1. SbAl3As4 (space group P-43m): PET-OMAD-S (machine-learned potential) volume 25.0 Å³ per atom